Calculated properties

| crystal | space group | functional | lattice constant a [Å] | b-axis lattice constant [Å] | c-axis length [Å] | density [g/cm3] | mean NN distance [Å] | minimum interatomic distance [Å] |
|---|---|---|---|---|---|---|---|---|
| Cr5Fe3 | Cmmm | DFT-r2SCAN | 2.845 | 3.985 | 16.07 | 7.792 | 2.447 | 2.446 |